First-principles data

PBEsol ΔSCF on r2SCAN+rVV10 geometries predicts that a Ni atom (bonded to 4 C, and to 2 Al and 2 Ru of the surface) of intact adsorbed NiCp2 on bare RuAl(110) (coverage 1.00 per nm²) (remark: not checked against measurements; partly dissociated, with a bond stretched by over 18%; less sure for a transition metal in a compound) has a core-level Ni 2p3/2 binding-energy shift (relative to Ni bonded to 4 C in gaseous Ni(CO)4, after adding the adsorbate-free surface's work function) of -4.49 eV. r2SCAN + T-matrix and Boltzmann transport predicts that Mn on Zn's site in ZnInGaO4 [R3m] (ordered model, charge +1, 4 unpaired electrons, no free-carrier scattering, 1e20 defects/cm³, averaged over directions) (remark: this method missed its lab check on dopants that give free carriers; the defect's scattering is probably a little low; leaves out scattering by the defect's spin or reorientation; the real, disordered material conducts heat much less well) has a lattice thermal conductivity at 300 K (with only the defect's force-constant change) of 21.7 W/(m K). DD-PBE0 on HSE06 geometries predicts that a F-for-O substitution neighboring a Li-for-Ga substitution (F_O–Li_Ga) in beta-Ga2O3 [C2/m, no. 12] (charge +2, spin 3/2, on the Ga site with 4 O at a mean 1.84 Å and the O site with 4 Ga at a mean 2.01 Å, about Cs symmetry, nucleus: Ga with 6 O at 1.93 to 2.06 Å, 4.4 Å from the atom with the most spin, mean of 2 alike) (remark: the ground state is unsure; the isotropic part lacks core polarization) has an isotropic ⁶⁹Ga hyperfine coupling a of -18.3 MHz and an axial ⁶⁹Ga hyperfine coupling b (A∥ = a + 2b) of -0.19 MHz. ωB97M-V//ωB97X-D3(BJ) predicts that the gas-phase reaction Ni(tmeda)Cl2 + Cl → Ni(CH3N(CH2)CH2CH2N(CH3)CH3)Cl2 + HCl (tmeda: tetramethylethylenediamine) (remark: this method missed its lab check on transition metals' reaction enthalpies; spin-contaminated) has a reaction enthalpy at 298 K of -76.0 kJ/mol, a Gibbs energy of reaction at 100 °C and 1 bar of -84.2 kJ/mol, a Gibbs energy of reaction at 200 °C and 1 bar of -86.4 kJ/mol, a Gibbs energy of reaction at 300 °C and 1 bar of -88.6 kJ/mol and a Gibbs energy of reaction at 400 °C and 1 bar of -90.7 kJ/mol. harmonic transition-state theory on r2SCAN+rVV10//rev-vdW-DF2 predicts that oxygen transfer to the surface (CO2* → CO* + O*) on tetragonal WSi2(112) with Si termination and an initial O adatom density of 12.9 nm⁻² (supercell area of 1.24 nm²) (remark: the same calculation in rev-vdW-DF2 missed its lab check on clean surfaces' barriers; the surface itself rearranges; the layer rearranges into a higher form than its reference, and a lower one may exist; may include a further rebuilding of the surface) has a log10 of the forward rate constant in s⁻¹ (200 °C) of 0.2, a log10 of the forward rate constant in s⁻¹ (300 °C) of 2.6, a log10 of the forward rate constant in s⁻¹ (400 °C) of 4.2, a log10 of the backward rate constant in s⁻¹ (300 °C, per site at unit coverages) of -3.5 and a log10 of the reaction probability per collision from the gas (300 °C, if the layer doesn't block it) of -4.4. PBE0-D3(BJ)/SMD//B3LYP-D4 predicts that the aqueous cleavage of the Si-Br bond of Si(SiH3)3-Br (a cluster model of silicon after a halogen's etch) by HF2⁻ (6 further explicit waters, etchant at 1 mol/L, associative path) (remark: this method missed its lab check) has a Gibbs energy of the reactant complex relative to the separated reactants (25 °C) of 27.9 kJ/mol, a Gibbs energy of the first transition state relative to the separated reactants (Si-F forms, 25 °C) of 31.1 kJ/mol, a Gibbs energy of the intermediate relative to the separated reactants (adduct, 25 °C) of -5.9 kJ/mol and a Gibbs energy of the product complex relative to the separated reactants (25 °C) of -6.1 kJ/mol. optB88-vdW//rev-vdW-DF2 predicts that *AlH(CH3)2 decomposition to *AlH(CH3) + *CH3 over the Al-terminated (110) facet of Al3Ta already covered by 7.2 Br adatoms per nm² (supercell area of 1.4 nm²) (remark: the same calculation in rev-vdW-DF2 missed its lab check on clean surfaces' barriers; the surface itself rearranges; the layer rearranges into a lower form than its reference; the layer has a lower arrangement that the search missed; counts from the reactant's rearranged layer; the top may be too high, as its layer is in a higher form than the reactant's; may include a further rebuilding of the surface) has an activation barrier from the adsorbed reactant of 0.76 eV. DFT-HSE06 predicts that Pd on Si's site in 4H-SiC [P63mc] (4H polytype, charge -2, spin 1, on the hexagonal site of Si, about C3v symmetry, nucleus: C with 4 Si at 1.87 to 1.90 Å, 4.77 Å from the atom with the most spin, mean of 6 alike) (remark: the ground state is unsure) has a principal ¹³C hyperfine value (smallest in size) of 6.99 MHz, a principal ¹³C hyperfine value (middle in size) of 7.05 MHz, a principal ¹³C hyperfine value (largest in size) of 11.3 MHz and a core-polarization part of the isotropic ¹³C hyperfine coupling of -1.34 MHz. r2SCAN+rVV10//rev-vdW-DF2 predicts that the reaction Rh(MeCp)(chd)* → Rh(cyclo[CH2CHCHCHCHCH])(MeCp)* + H* on Rh(100) (chd: 1,3-cyclohexadiene) (remark: the same calculation in rev-vdW-DF2 missed its lab check; a lower path, on which other bonds change too, may exist) has an energy of the transition state relative to the gas-phase reactant of -1.33 eV. DFT-HSE06 predicts that a substitutional S dopant neighboring an interstitial H atom (S_Si–H_i) in diamond cubic Si (charge 0, spin 1/2, about C3v symmetry, nucleus: Si with 4 Si at 2.35 to 2.37 Å, 3.81 Å from the atom with the most spin, mean of 6 alike) (remark: the cell is far too small for this state; the isotropic part lacks core polarization) has an isotropic ²⁹Si hyperfine coupling a of -22.6 MHz and an axial ²⁹Si hyperfine coupling b (A∥ = a + 2b) of -1.01 MHz. rev-vdW-DF2 predicts that an ordered monolayer of the phosphonic acid C7H9O3P (R-PO(OH)2 → RPO3H* + H*, R = benzyl, H* on a surface anion) on uncoated rutile-phase SnO2(110) (molecular coverage 2.33 nm⁻², 1 per periodic cell) (remark: not checked against measurements; sensitive to the slab's thickness; protons moved, so the layer isn't quite the equation's product) has a reaction energy per molecule (from the uncoated surface and the gas, negative if favourable) of -3.99 eV and a reaction energy per area (from the uncoated surface and the gas, negative if favourable) of -9.3 eV/nm². rev-vdW-DF2 predicts that the reaction SiF2CH3* → CH3* + SiF2* on Si-terminated HfSi(210) (axes b < c < a) (remark: this method missed its lab check) has an activation barrier from the adsorbed reactant of 0.99 eV. rev-vdW-DF2 predicts that an ordered monolayer of the thiol C12H10S (R-SH → RS* + ½ H2, R = biphenyl-4-yl) on pristine Al(111) (molecular coverage 4.15 nm⁻², 2 per periodic cell) (remark: this kind of calculation missed its lab check; such changes were mostly too negative; a thicker slab binds a little more weakly) has a change in work function on coating of -0.70 eV. RPBE + harmonic transition-state theory on rescaled r2SCAN geometries and vibrations gives Cl migration by the interstitial mechanism in MoSi2 [I4/mmm] (on the way Cl takes a site of Si and pushes that atom out, in the fastest direction, within the (001) plane, under 1 bar of Cl2, as if the solution stayed dilute and no compound formed) (remark: not checked against measurements; one saddle of the network is mostly a move of host atoms, with an assumed prefactor) a log10 of the permeability in atoms/(m s) (100 °C) of -108.2, a log10 of the permeability in atoms/(m s) (400 °C) of -52.0 and a log10 of the permeability in atoms/(m s) (800 °C) of -25.9. LAK on r2SCAN geometries gives an O atom (bonded to 2 In and 1 Ga; 2.89 Å from the defect) at an O vacancy holding two H (charge +2; as one H on metal and a hydroxyl; the missing O was bonded to 3 Ga; nearest metals Ga at 1.8 Å, Ga at 2.3 Å, Ga at 2.7 Å, Ga at 3.0 Å and Ga at 3.0 Å) in indium gallium oxide (amorphous, 1 In per 2 Ga) (remark: such values missed their lab check; a learned potential made the glass; the sign means little, as η is near 1) a quadrupole coupling C_Q of ¹⁷O of 4.18 MHz. HSE06 ΔSCF on r2SCAN+rVV10 geometries gives a surface Cu atom (bonded to O, and to Cl of the adsorbate; 0.6 Å below the adsorbate-free surface's top heavy atom) beside reacted Si2Cl6 (split into Cl4Si2 (on Cu and O) and 2 × Cl (on Cu)) on bare Cu2O(111) (coverage 0.81 per nm²) (remark: its lab check passed, but had no case like this; another termination may be more stable; the surface is metastable, as it has a lower form; its calibration, in a metal, may not carry over; other products may be lower; less sure for a transition metal in a compound) a core-level Cu 2p3/2 binding energy (from the vacuum level of the adsorbate-free surface, calibrated to one measured line) of 937.45 eV.